Task: estimate the HSE06 with spin-orbit coupling result for Ba5Pb2Te4 (space group No. 166).
Answer: E_g,dir − E_g (HSE06+SOC) 0.05 eV, HSE06 band gap reduction due to spin-orbit coupling -0.46 eV and HSE06 gap w/o SOC 0.00 eV

Q: What does HSE06 with spin-orbit coupling give for Cs5Ag5ZnAs4 (space group No. 10)?
A: The E_g,dir − E_g (HSE06+SOC) is 0.00 eV and the HSE06 band gap reduction due to spin-orbit coupling is 0.02 eV.